amorphous In-Ga-Zn oxide (In:Ga:Zn = 2:1:3), O atom (bonded to 2 In and 2 Zn at 2.13 to 2.25 Å), defect-free, quenched sample 2 / r²SCAN with semicore states (remark: such values missed their lab check; a learned potential made the glass) / ¹⁷O quadrupolar coupling constant C_Q 3.04 MHz
amorphous In-Ga-Zn oxide (In:Ga:Zn = 1:3:6), O atom (bonded to 1 Ga and 2 Zn; to 1 Ga and 3 Zn without the defect; 3.52 Å from the defect) at an O vacancy holding two H (charge +2; as one H on metal and a hydroxyl; the missing O was bonded to 1 Ga and 3 Zn; nearest metals Ga at 1.7 Å, Zn at 2.0 Å, Zn at 2.1 Å, Zn at 2.4 Å and Ga at 3.3 Å) / LAK on r²SCAN geometries (remark: such values missed their lab check; a learned potential made the glass; includes a lasting rearrangement of the glass) / ¹⁷O quadrupolar coupling constant C_Q 4.29 MHz
a-In–Ga–Zn–O with cation ratio In:Ga:Zn = 10:1:1, O atom (of a hydroxyl; neighbours In at 2.12 Å (which has 6 O), In at 2.20 Å (5 O); H at 0.968 Å; 0.97 Å from the defect) at an O vacancy holding two H (charge +2; as one H on metal and a hydroxyl; the missing O was bonded to 3 In; nearest metals In at 1.8 Å, In at 2.3 Å, In at 2.3 Å, In at 3.2 Å and In at 3.6 Å) / LAK on r²SCAN geometries (remark: such values missed their lab check; a learned potential made the glass) / ¹⁷O quadrupolar coupling constant C_Q -7.06 MHz / quadrupolar asymmetry parameter ηQ 0.57
InGaZnO₄ in the amorphous phase, O atom (of a hydroxyl; neighbours Ga at 1.95 Å (which has 4 O), Ga at 1.95 Å (5 O); H at 0.976 Å; 0.98 Å from the defect) at interstitial H (charge -1; as a hydroxyl; nearest metals Ga at 2.4 Å, Ga at 2.5 Å, Zn at 2.8 Å, Ga at 2.9 Å and Ga at 3.1 Å) / r2SCAN (remark: such values missed their lab check; a learned potential made the glass; metals trap two of the electrons, and in HSE06 such forms are almost never as stable as charge +1) / ¹⁷O quadrupolar coupling constant C_Q 6.63 MHz / quadrupolar asymmetry parameter ηQ 0.69
a-In–Ga–Zn–O with cation ratio In:Ga:Zn = 3:1:2, O atom (bonded to 1 In and 2 Zn; 3.24 Å from the defect) at interstitial H (charge -1; as H on metal; nearest metals Zn at 1.8 Å, In at 1.9 Å, In at 2.8 Å, Zn at 3.1 Å and Ga at 3.3 Å) / HSE06 on r²SCAN geometries (remark: such values missed their lab check; a learned potential made the glass; usually not the lowest form at this charge) / ¹⁷O quadrupolar coupling constant C_Q 4.22 MHz
amorphous Ga-Zn oxide (Ga:Zn = 5:1), O atom (bonded to 3 Ga; 3.00 Å from the defect) at interstitial H (charge -1; as a hydroxyl; nearest metals Ga at 2.4 Å, Ga at 2.6 Å, Ga at 2.6 Å, Ga at 2.8 Å and Zn at 2.8 Å) / HSE06 on r²SCAN geometries (remark: such values missed their lab check; a learned potential made the glass; it may ionize in a larger cell; metals trap two of the electrons, and in HSE06 such forms are almost never as stable as charge +1; includes a lasting rearrangement of the glass) / ¹⁷O quadrupolar coupling constant C_Q 5.05 MHz
a-InZnO (In:Zn = 5:1), O atom (bonded to 4 In; 3.08 Å from the defect) at an O vacancy (charge +2; the missing O was bonded to 4 In and 1 Zn; nearest metals Zn at 2.2 Å, In at 2.5 Å, In at 2.6 Å, In at 2.7 Å and In at 2.8 Å) / HSE06 on r²SCAN geometries (remark: such values missed their lab check; a learned potential made the glass) / ¹⁷O quadrupolar coupling constant C_Q -1.49 MHz
amorphous In-Ga-Zn oxide (In:Ga:Zn = 2:2:1), O atom (bonded to 1 In, 1 Ga and 2 Zn; 3.01 Å from the defect) at interstitial H (charge -1; as H on metal; nearest metals Zn at 1.6 Å, In at 1.9 Å, In at 3.0 Å, Zn at 3.3 Å and Zn at 3.3 Å) / HSE06 on r²SCAN geometries (remark: such values missed their lab check; a learned potential made the glass; usually not the lowest form at this charge; includes a lasting rearrangement of the glass) / ¹⁷O quadrupolar coupling constant C_Q 2.94 MHz
a-In–Ga–Zn–O with cation ratio In:Ga:Zn = 5:1:6, O atom (bonded to 1 In and 3 Zn; 3.04 Å from the defect) at interstitial H (charge -1; as a hydroxyl; nearest metals Zn at 2.4 Å, Zn at 2.5 Å, Zn at 2.5 Å, Ga at 2.7 Å and In at 2.8 Å) / LAK on r²SCAN geometries (remark: such values missed their lab check; a learned potential made the glass; it may ionize in a larger cell; metals trap two of the electrons, and in HSE06 such forms are almost never as stable as charge +1; includes a lasting rearrangement of the glass) / ¹⁷O quadrupolar coupling constant C_Q -4.46 MHz
amorphous In-Ga-Zn oxide (In:Ga:Zn = 4:1:1), O atom (bonded to 3 In and 1 Zn at 2.00 to 2.41 Å), defect-free, quenched sample 3 / r²SCAN with semicore states (remark: such values missed their lab check; a learned potential made the glass) / ¹⁷O quadrupolar coupling constant C_Q -0.91 MHz
amorphous In-Ga-Zn oxide (In:Ga:Zn = 3:1:1), O atom (bonded to 2 In and 1 Ga; to 2 In and 2 Ga without the defect; 3.50 Å from the defect) at an O vacancy (charge +2; the missing O was bonded to 3 In; nearest metals In at 2.2 Å, In at 2.2 Å, In at 2.7 Å, In at 3.4 Å and In at 3.6 Å) / LAK on r²SCAN geometries (remark: such values missed their lab check; a learned potential made the glass; includes a lasting rearrangement of the glass) / ¹⁷O quadrupolar coupling constant C_Q 4.42 MHz
a-In–Ga–Zn–O with cation ratio In:Ga:Zn = 1:2:1, O atom (bonded to 1 In and 2 Ga; 3.63 Å from the defect) (the lower in coupling of 2 such) at an O vacancy holding two H (charge 0; as two H on metals; the missing O was bonded to 1 Ga and 3 Zn; nearest metals Zn at 1.7 Å, Zn at 1.9 Å, Zn at 1.9 Å, Ga at 2.4 Å and In at 3.5 Å) / r2SCAN (remark: such values missed their lab check; a learned potential made the glass; includes a lasting rearrangement of the glass) / ¹⁷O quadrupolar coupling constant C_Q 5.98 MHz / quadrupolar asymmetry parameter ηQ 0.22
a-In–Ga–Zn–O with cation ratio In:Ga:Zn = 2:1:2, O atom (bonded to 1 In and 3 Zn; 2.99 Å from the defect) at an O vacancy (charge +2; the missing O was bonded to 1 Ga and 3 Zn; nearest metals Ga at 2.1 Å, Zn at 2.2 Å, Zn at 2.3 Å, Zn at 2.7 Å and Zn at 3.2 Å) / HSE06 on r²SCAN geometries (remark: such values missed their lab check; a learned potential made the glass; includes a lasting rearrangement of the glass) / ¹⁷O quadrupolar coupling constant C_Q -1.34 MHz
amorphous In-Ga oxide (In:Ga = 1:1), O atom (bonded to 2 In and 1 Ga; 3.78 Å from the defect) at an O vacancy holding two H (charge 0; as two H on metals; the missing O was bonded to 2 In and 1 Ga; nearest metals Ga at 1.9 Å, In at 2.1 Å, In at 2.2 Å, Ga at 3.6 Å and In at 3.7 Å) / LAK on r²SCAN geometries (remark: such values missed their lab check; a learned potential made the glass; the sign means little, as η is near 1) / ¹⁷O quadrupolar coupling constant C_Q -2.29 MHz
a-GaZnO (Ga:Zn = 2:1), O atom (bonded to 3 Ga; 3.12 Å from the defect) at an O vacancy holding one H (charge +1; as H on metal; the missing O was bonded to 3 Ga; nearest metals Ga at 1.8 Å, Ga at 2.0 Å, Ga at 2.3 Å, Ga at 3.3 Å and Zn at 3.4 Å) / HSE06 on r²SCAN geometries (remark: such values missed their lab check; a learned potential made the glass) / ¹⁷O quadrupolar coupling constant C_Q 5.91 MHz
amorphous In-Zn oxide (In:Zn = 1:5), O atom (bonded to 4 Zn; 3.02 Å from the defect) at interstitial H (charge -1; as a hydroxyl; nearest metals Zn at 2.3 Å, Zn at 2.3 Å, Zn at 2.6 Å, Zn at 2.7 Å and Zn at 2.9 Å) / r2SCAN (remark: such values missed their lab check; a learned potential made the glass; it may ionize in a larger cell; metals trap two of the electrons, and in HSE06 such forms are almost never as stable as charge +1) / ¹⁷O quadrupolar coupling constant C_Q 1.54 MHz / quadrupolar asymmetry parameter ηQ 0.46